When YB (yttrium boride) (P4/mmm) is calculated with DFT-r2SCAN, the average Bader charge of Y is 1.11 e and the average Bader charge of B is -1.10 e.
When the Mg-Zr-Ti compound MgZrTi (Cmcm) is calculated with DFT-r2SCAN, the average Bader charge of Ti is -0.11 e.
We ran r2SCAN+rVV10 on C8H5F (P2_1) and found that its average Bader charge of H is 0.09 e.
We ran DFT-r2SCAN on Na3CoO2 (sodium cobalt oxide) (P4_2/mnm) and found that its average Bader charge of Na is 0.84 e, its average Bader charge of Co is 0.25 e and its average Bader charge of O is -1.39 e.
We ran r2SCAN+rVV10 on C21H18Si (P-1) and found that its average Bader charge of C is -0.17 e and its average Bader charge of H is 0.04 e.
We ran r2SCAN+U on Y2CoFeO6 (yttrium cobalt iron oxide) (C2/m) and found that its average Bader charge of Y is 2.24 e, its average Bader charge of Co is 1.53 e, its average Bader charge of Fe is 1.91 e and its average Bader charge of O is -1.32 e.
When KIn2WF8 (potassium indium tungsten fluoride) (C2/m) is calculated with r2SCAN+U, the average Bader charge of K is 0.90 e, the average Bader charge of In is 1.23 e, the average Bader charge of W is 2.73 e and the average Bader charge of F is -0.76 e.
We ran DFT-r2SCAN on the Zr-Ti-In compound Zr2Ti2In (I4/mmm) and found that its average Bader charge of Ti is 0.19 e.
When Fe2CrSi (iron chromium silicide) (Fm-3m) is calculated with DFT-r2SCAN, the average Bader charge of Si is -0.02 e.